DFT results

Q: What does rev-vdW-DF2 give for cyclo[CH(SiI2)CHCHCHCH]* -> (Cp)* + SiI2* on Co/Si-terminated CoSi2(110) (remark: further bonds break past the saddle)?
A: The Si-C distance in the transition state (breaking bond) is 2.44 Å, the magnitude of the transition state's imaginary frequency (rigid slab) is 22 cm-1, the net Bader charge on the adsorbate in the transition state is -2.29 e and the zero-point correction to the forward barrier is -0.04 eV.